When TlGeS3 in P-31m, #162 is calculated with PET-OMAD-S+D3(BJ) (machine-learned potential), the bulk elastic modulus is 43 GPa.

We ran SevenNet-l3i5 (machine-learned potential) on NaAgGaAlO4 in C2, #5 and found that its bulk elastic modulus is 91 GPa.

We ran PBEsol on ordered ScCo2Sn0.5Ge0.5 in P4/nmm, #129 (at the lattice parameters of Sc2Ir4SnGe) and found that its bulk elastic modulus is 78 GPa.

When Na2Li2RhO4 in C2/m, #12 is calculated with PET-OMat-S (machine-learned potential), the bulk elastic modulus is 72 GPa.

When LaFe2Ge in P63/mmc, #194 is calculated with PET-OMat-S (machine-learned potential), the bulk elastic modulus is 91 GPa.

We ran PBEsol on Rb2CdPb in Cmcm (on the lattice of Cs2CdPb) and found that its bulk elastic modulus is 8 GPa.

We ran r2SCAN on C15 TaCo2 and found that its bulk elastic modulus is 231 GPa.

We ran PET-OMAD-S (machine-learned potential) on Ge2SnS2Te in P-3m1, #164 and found that its bulk elastic modulus is 60 GPa.